Computed values

* amorphous SiO₂ surface with an OH density of 4.1 nm⁻², reaction C4H10O3P* + H2 → BuPO3H2 + H* at a full inhibitor layer of butylphosphonic acid (bound by BuPO3H2 + OH* → PC4H10O3* + H2O; 3.4 per nm²), surface cell area 1.45 nm²: optB88-vdW//r2SCAN+rVV10 (remark: r2SCAN+rVV10 missed its lab check on layers' densities and losses; one patch of a glass that a learned potential made; the slab has a lower form) activation barrier (from the adsorbed state) 1.60 eV, transition-state energy (relative to the separated reactants) 1.42 eV, reaction energy (from the separated reactants to the adsorbed products) 0.50 eV, reaction energy (from the separated reactants to the separated products) 2.08 eV, desorption energy of the gaseous product 1.58 eV